{"compound": "Sn2GeSiO8", "space_group": "Cmmm, No. 65", "method": "MACE-MPA-0+D3(BJ) (machine-learned potential)", "volume [Å³ per atom]": 10.5}